Crystal; Space group; System; Theory; Remark; Result; observed
Li5Mg2Ag5; C2/m; (010) slab; r²SCAN; -; E_vac − EF 3.41 eV; -
AgTe5; Cmcm; (110) slab; r2SCAN+rVV10; -; γ_surf 0.37 J/m^2; -
Sc5OsZn4; P4/mmm; (105) slab; r²SCAN; -; γ_surf 1.57 J/m^2; -
Th3Cd2C; Cmmm; -; r²SCAN; -; "density ρ 10.11 g/cm^3; decomposition energy (negative if stable) 14 meV atom⁻¹; atomisation energy per atom 4.88 eV atom⁻¹; density of states at the Fermi level 0.63 per eV per atom"; -
Ti5Os; Cmmm; (010) slab; r²SCAN; -; γ_surf 2.33 J/m^2; -
Sr4RuO6; R-3c; -; r²SCAN; -; "maximum local moment m_max 1.17 μB; magnetization 0.00 T; energy change from FM to the most stable non-FM ordering -7 meV per magnetic atom"; -
Pd2SbTe; P-6m2; -; r2SCAN+rVV10; -; "density ρ 9.12 g/cm^3; decomposition energy (negative if stable) 11 meV atom⁻¹; atomisation energy per atom 3.93 eV atom⁻¹; density of states at the Fermi level 0.48 per eV per atom"; -
RhTe6Cl3; R-3c; -; strained cells' stresses (r2SCAN+rVV10); -; longitudinal elastic constant supplied to AMSET 35 GPa; -
Sc6CN2; C2/m; (40-1) slab; r²SCAN; -; γ_surf 1.52 J/m^2; -
scheelite-type yttrium arsenate; I41/a; -; r²SCAN; -; "lattice thermal conductivity κa at 300 K from r2SCAN BTE calculations 12.96 W m⁻¹ K⁻¹; lattice contribution to the thermal conductivity along b at 300 K (Boltzmann transport, r2SCAN meta-GGA) 12.96 W m⁻¹ K⁻¹; lattice thermal conductivity κL in the c direction at 300 K from the phonon BTE with the r2SCAN functional 8.88 W m⁻¹ K⁻¹; MFP below which phonons contribute 50% of κ_lat at 300 K (r²SCAN, BTE) 29.3 nm; mean κ_lat at 300 K with no phonon–isotope scattering (r2SCAN phonon BTE) 11.61 W m⁻¹ K⁻¹; four-phonon contribution to the total scattering rate of heat-carrying phonons at 300 K (BTE, r2SCAN) 2.8 %"; -
LiSr3TaO6; R-3c; -; TASK; -; calculated E_gap 5.25 eV; -
ScFe4Si2; Pnnm; -; r²SCAN; -; K0 139 GPa; -
Ni5VO4(BO3)2; Pmc21; -; r2SCAN+U; the magnetic order is undecided; "maximum local moment m_max 1.67 μB; magnetization 0.00 T; absolute DOS spin polarization at EF 0.00 %; energy change from FM to the most stable non-FM ordering -5 meV per magnetic atom"; -
Ba4Ag2O7; P21/c; -; r2SCAN+U, quasi-harmonic to first order; -; "orientation-averaged CLTE at 300 K calculated with r²SCAN+U 15.1 ×10⁻⁶ K⁻¹; r²SCAN+U average coefficient of linear thermal expansion between 300 and 1000 K 16.1 ×10⁻⁶ K⁻¹; mean Grüneisen coefficient at 300 K using Hubbard-corrected r2SCAN 1.73; thermal pressure coefficient (∂P/∂T)_V at 300 K (r2SCAN+U) 3.61 MPa/K"; -
Y4PtZn; F-43m; -; r²SCAN; -; volume per atom 25.8 A^3/atom; -
double perovskite strontium yttrium tantalate; -; -; r²SCAN; -; heat of formation -3.48 eV atom⁻¹; -
LiCu2O2; Pnma; -; r²SCAN; -; total magnetic moment per atom 0.00 μ_B/atom; -
YAlGeO5; Pbam; temperature: 300; Boltzmann equation in the hybrid HSE06; -; "average lattice thermal conductivity at 300 K from the Boltzmann transport equation (HSE06) 10.06 W m⁻¹ K⁻¹; lattice contribution to the thermal conductivity at 300 K, minimized over direction (Boltzmann equation, HSE06 hybrid functional) 8.38 W m⁻¹ K⁻¹; ratio of maximum to minimum directional lattice thermal conductivity at 300 K from the Boltzmann transport equation with HSE06 1.35; mean frequency-normalised phonon linewidth at 300 K from HSE06 Boltzmann transport 1.34 %; κC/(κP + κC) at 300 K (phonon BTE, HSE06) 6.45 %"; -
Ho5S7; C2/m; -; r²SCAN; -; "shear modulus μ 44 GPa; Young's modulus 112 GPa"; -
trirutile magnesium antimonate; -; -; phonons at Γ and the response to a field (r2SCAN); -; "static dielectric constant used in AMSET 10.0; polar phonon effective energy ħω_eff 77 meV"; -
ZrSnO4; Cmmm; -; HSE; -; "calculated smallest valence-to-conduction band separation at the same k-point 3.96 eV; calculated band-gap energy (incl. SOC) 3.96 eV; density ρ 6.10 g/cm^3; decomposition energy (negative if stable) 35 meV atom⁻¹"; -
SrZn2Sb2; P-3m1; (10-11) slab; r2SCAN+rVV10; -; γ_surf 0.46 J/m^2; -
B; Pnnm; -; r²SCAN; -; "lattice thermal conductivity κa at 300 K from r2SCAN BTE calculations 61.87 W m⁻¹ K⁻¹; lattice contribution to the thermal conductivity along b at 300 K (Boltzmann transport, r2SCAN meta-GGA) 39.20 W m⁻¹ K⁻¹; lattice thermal conductivity κL in the c direction at 300 K from the phonon BTE with the r2SCAN functional 27.88 W m⁻¹ K⁻¹; MFP below which phonons contribute 50% of κ_lat at 300 K (r²SCAN, BTE) 166.8 nm; mean κ_lat at 300 K with no phonon–isotope scattering (r2SCAN phonon BTE) 46.03 W m⁻¹ K⁻¹; four-phonon contribution to the total scattering rate of heat-carrying phonons at 300 K (BTE, r2SCAN) 8.8 %"; "B (phase not stated): thermal conductivity = 27 W/(m K) (near room temperature); B (β, R-3m): thermal conductivity = 0.27 W/(cm K) (single crystal, 290 K, averaged over crystal directions)"
cuprite cuprous oxide; -; (221) slab; r²SCAN; -; γ_surf 1.00 J/m^2; -
TiSn9O20; C2/m; -; phonons at Γ and the response to a field (r2SCAN); -; "static dielectric constant used in AMSET 14.8; polar phonon effective energy ħω_eff 71 meV"; -
Ca2InTaO6; P21/c; -; HSE; -; "calculated smallest valence-to-conduction band separation at the same k-point 5.85 eV; calculated band-gap energy (incl. SOC) 5.62 eV"; -
LiNiPO4; Cmcm; (010) surface; r2SCAN+U; -; ionization energy 7.82 eV; -
ZnIn2SnP4; I-4; -; r2SCANh, of the electrons alone, at long wavelengths; -; "Δn 0.005; refractive index 3.066"; -
Ag2MgSiS4; Pc; -; HSE; -; calculated smallest valence-to-conduction band separation at the same k-point 3.30 eV; -
barium pentatitanate (BaTi5O11); P21/c; -; r²SCAN; -; "density ρ 4.55 g/cm^3; decomposition energy (negative if stable) 1 meV atom⁻¹; atomisation energy per atom 6.71 eV atom⁻¹"; density = 4.58 g/cm³ (monoclinic, X-ray density, X-ray diffraction)
α-iron; -; -; r²SCAN; -; "density ρ 7.88 g/cm^3; decomposition energy (negative if stable) 0 meV atom⁻¹; atomisation energy per atom 4.66 eV atom⁻¹; density of states at the Fermi level 0.73 per eV per atom"; density = 7.8 g/cm³ (purified), cohesive energy = 416.3 kJ/mol (enthalpy of atomization)
Cu2CdSiSe4; Pmn21; -; HSE06+D3; -; total magnetic moment per atom 0.00 μ_B/atom; -